DFT results

cubic BN, (Si_B + Mg_B) complex, charge +1, spin 1/2, about Cs symmetry, nucleus: B with 4 N at 1.53 to 1.56 Å, 1.53 Å from the atom with the most spin, mean of 2 alike
functional: DFT-HSE06
nuclear quadrupole coupling constant of ¹¹B: 0.44 MHz
asymmetry parameter of the electric-field-gradient (EFG) tensor: 0.33
spin density integrated over the atom's Voronoi cell: -0.005 electrons
s-orbital spin population in the atom's PAW sphere: -0.004 electrons
site-projected net spin of p character (PAW sphere): -0.008 electrons